First-principles data

In the lab, Pd4S (P-421c) shows a formation enthalpy of -67 kJ/mol (298 K). We ran r2SCAN+rVV10 on Pd₄S (tetrapalladium sulfide) in I4₁/amd and found that its formation energy is -0.1 eV per atom.